We ran TASK on the (V_O + F) complex near the SiO2/Si0.25Ge0.75(001) interface, Si0.25Ge0.75 relaxed (0.0 Å into the a-SiO2 from interface 1) (remark: one site in one model; its depth differs with its charge; the same calculation in HSE06 missed its lab check) and found that its thermodynamic charge-state transition energy (0/-1) from the valence band top of Si0.25Ge0.75 is 0.40 eV.